Computed values

Task: estimate the r2SCAN result for a neutral Mo-on-Ta antisite defect (site 1 of 2) in Ta3Mo5 in Cmmm (32-atom cell).
Answer: mean outward relaxation of the nearest neighbours around the defect -0.024 Å and maximum change in position of a host atom 0.025 Å

Task: estimate the r2SCAN result for a neutral Y vacancy in Y2CSe in P63/mmc (32-atom cell).
Answer: mean outward relaxation of the nearest neighbours around the defect 0.197 Å and maximum change in position of a host atom 0.197 Å

Q: What does r2SCAN give for a neutral Hf vacancy (7-fold site) in Hf2Te3 in R-3 (30-atom cell)?
A: The mean outward relaxation of the nearest neighbours around the defect is -0.053 Å and the maximum change in position of a host atom is 0.097 Å.

Q: What does HSE06 give for a neutral As-on-In antisite defect (site 2 of 4) in ordered InP0.5As0.5 in Cm (32-atom cell)?
A: The mean outward relaxation of the nearest neighbours around the defect is -0.016 Å and the maximum change in position of a host atom is 0.062 Å.

Task: estimate the r2SCAN result for a neutral Al vacancy (site 5 of 6) in ordered Ga0.25Al0.75As in P3m1 (64-atom cell).
Answer: mean outward relaxation of the nearest neighbours around the defect -0.008 Å and maximum change in position of a host atom 0.036 Å

Task: estimate the r2SCAN result for a neutral Hf vacancy (site 3 of 3) in Hf3VC2As2 in P3m1 (32-atom cell).
Answer: mean outward relaxation of the nearest neighbours around the defect 0.117 Å and maximum change in position of a host atom 0.117 Å

Q: What does r2SCAN give for a neutral Zn-on-Cu antisite defect (site 2 of 2) in Cu6ZnAl in P-6m2 (24-atom cell)?
A: The mean outward relaxation of the nearest neighbours around the defect is 0.017 Å and the maximum change in position of a host atom is 0.055 Å.

Q: What does r2SCAN give for a neutral Pt vacancy (next to 4 Si, 1 Ti and 3 Zr) in ZrTiPt2Si2 in R3m (24-atom cell)?
A: The mean outward relaxation of the nearest neighbours around the defect is -0.123 Å and the maximum change in position of a host atom is 0.314 Å.

Q: What does r2SCAN give for a neutral Ag vacancy (site 2 of 2) in LiAg2SbS4 in I-4 (32-atom cell)?
A: The mean outward relaxation of the nearest neighbours around the defect is -0.116 Å and the maximum change in position of a host atom is 0.123 Å.

Task: estimate the r2SCAN result for a neutral O vacancy (site 2 of 3) in Ti3GeO8 in Cmmm (24-atom cell).
Answer: mean outward relaxation of the nearest neighbours around the defect 0.306 Å and maximum change in position of a host atom 0.402 Å

Q: What does r2SCAN give for a neutral Rh-on-Ga antisite defect in Rh3PtGa2 in P2/m (24-atom cell)?
A: The mean outward relaxation of the nearest neighbours around the defect is 0.005 Å and the maximum change in position of a host atom is 0.112 Å.

Q: What does r2SCAN give for a neutral Rh vacancy in full-Heusler LiRhGa2 (64-atom cell)?
A: The mean outward relaxation of the nearest neighbours around the defect is -0.091 Å and the maximum change in position of a host atom is 0.099 Å.